Computed values

With rev-vdW-DF2, we obtain for Zr$_3$Ti$_3$MgSe$_2$ in P$\bar{6}$2m a formation energy of -0.53 eV per atom.
Calculations on Ca$_2$ThTe$_4$ in Cmmm with PBEsol+SOC (remark: doubtful: it includes the strain energy of another functional's geometry) yield a formation energy of -1.36 eV per atom.
With PBEsol, we obtain for V4ZnCuC2 in P-6m2 a formation energy of -0.35 eV per atom.
With r2SCAN, we obtain for InGaAlAs$_3$ in Cm a formation energy of -0.48 eV per atom.
With PET-OMAD-S (machine-learned potential), we obtain for Ca$_2$Rh$_2$Zn in Immm a formation energy of -0.41 eV per atom.
Calculations on CsBa2F5 in I4/mmm with rev-vdW-DF2 yield a formation energy of -3.59 eV per atom.
With PBEsol, we obtain for ordered RhSn$_{1.5}$Ge$_{0.5}$ in Fmm2 a formation energy of -0.41 eV per atom.
With SevenNet-l3i5 (machine-learned potential), we obtain for Ta2NbIr in P42/mmc a formation energy of -0.38 eV per atom.